| Crystal | Case | Functional | Remark | net growth per cycle (GPC) of W at 300 °C [atoms/nm²] |
|---|---|---|---|---|
| thermal ALD of W on W(110) from W(CO)6, then O3 | doses: 10 Pa for 2 s then 100 Pa for 10 s, with 5 s purges | a mean-field microkinetic model on optB88-vdW//rev-vdW-DF2 (worse than guessing on published processes) | this model missed its lab check; the growth of metal is probably false, as such processes give oxides; the model has no sink for the precursor's carbon, so any that stays limits growth; saturation is unsure, as dense layers rebuild the surface; self-limited growth | 3.6 |